1. Sr₆Cd₄GeP₇ (Cm), well-separated dopants: PBEsol calculated gap between filled and empty levels 0.000 eV
2. Ca₂SnO₄ (dicalcium stannate) (Pbam), Ir_Sn, 1 out of 4: HSE06 calculated gap between filled and empty levels 1.826 eV, net spin moment of the cell 1 μB, largest spin moment on one atom 0.602 μB
3. HgZn₂Se₃ (Cc), As_Se (site 2 of 3), 1 out of 18: LDA calculated gap between filled and empty levels 0.000 eV, calculated widest gap near the Fermi level 0.326 eV
4. In₄P₂AsSb (Cm), neutral P_Sb (site 2 of 2), supercell size: 32 atoms: SG4 (remark: doubtful: the k-points may have missed a band edge, or a crossing of bands) calculated gap between filled and empty levels 0.043 eV
5. Sn₅Si₇ (Pmm2), Sb_Si (site 3 of 7), 1 out of 14: r²SCAN+rVV10 calculated gap between filled and empty levels 0.000 eV
6. Sr2SnO4 (P42/ncm), Au substituting for Sn, 1 in 4: r2SCAN calculated gap between filled and empty levels 0.116 eV
7. CaLa₂RuO₆ (P2₁/c), neutral Ca_Ru, supercell size: 40 atoms: HSE06 calculated gap between filled and empty levels 0.036 eV, net spin moment of the cell 8 μB, largest spin moment on one atom 1.855 μB
8. Pb₅HgTe₆ (C2/m), neutral V_Te (site 2 of 2), supercell size: 36 atoms: HSE06 calculated gap between filled and empty levels 0.000 eV
9. Ag₂HgSiSe₂Te₂ (C2): LDA+U calculated gap between filled and empty levels 0.107 eV
10. scheelite calcium wolframate, Mg_W, 1 out of 8: r²SCAN+D3(BJ) calculated gap between filled and empty levels 1.627 eV
11. Pb₅SnS₄Se₂ (Pm), neutral V_Se (next to 6 Pb), supercell size: 24 atoms: LDA calculated gap between filled and empty levels 0.000 eV
12. CdHg3Te4 (Amm2), Au substituting for Hg (site 1 of 2), 1 in 12: r2SCAN calculated gap between filled and empty levels 0.000 eV